rhombohedral S2 Sn1 (R-3m) (pressurized to 2 GPa) was studied in SevenNet-l3i5+D3(BJ) (machine-learned potential), where its volume per atom equals 21.6 A^3/atom.

Within MACE-MPA-0 (machine-learned potential), BaSnO3 (R-3) is found to have an arithmetic mean of the Voigt and Reuss shear moduli of 32.67 GPa, a Young's modulus E in the Hill approximation of 86.74 GPa, a C11 of 166.5 GPa, a C12 of 86.46 GPa, a C13 of 45.14 GPa and a C33 of 105.2 GPa. Experimentally, BaSnO3 (Pm-3m) has a shear modulus of 99.9 GPa (ceramic, 298 K, 95% dense) and a Young's modulus of 244 GPa (ceramic, 298 K, 95% dense).

Within DFT-PBEsol, TbPt4Au (F-43m) is found to have a volume per atom of 17.3 A^3/atom.

tetragonal As1 Ba3 Br2 Cl1 (P4/mmm) (fixed Sr3AsClBr2 cell) was studied in revPBE0, where its computed energy gap equals 1.82 eV.

Within mBEEF, monoclinic Bi1 I1 Se1 (P2_1/m) (-0.5% (100) biaxial strain) is found to have an electron band mass of 0.28 mₑ.

Within DFT-PBEsol, trigonal Co9 Fe1 Pd2 (P3m1) is found to have a D_calc of 9.771 g/cm^3, a ⟨d_NN⟩ of 2.445 angstrom, a unit cell dimension a of 2.536 angstrom, a lattice constant c of 24.39 angstrom and a Pd-site bond length averaged over the 12 nearest neighbours of 2.587 angstrom.

Within DFT-PBE, orthorhombic La1 Mn1 Pd1 (Pnma) is found to have a magnetization M of 1.33 μ_B/atom.

Within M06-SX, monoclinic Ag2 Bi1 O6 P1 (C2/m) is found to have a computed min. direct gap of 2.203 eV.